First-principles data

DFT-r2SCAN predicts that the S_O–V_O center in monoclinic hafnium(IV) oxide (first O site 3-coordinate by Hf, mean 2.08 Å, second O site 3-coordinate by Hf, mean 2.08 Å, spin-only moments 1 μB (charge +3) and 0 μB (charge +2), charge +3 in a higher-lying local minimum) (remark: it has rearranged away from the named sites; one charge is never the lowest (negative U); the host also self-traps holes; from an extrapolated curve; such barriers missed their lab check, and real ones can be far lower) has a Marcus-theory energy barrier to hole capture, initial charge +2 of 0.18 eV.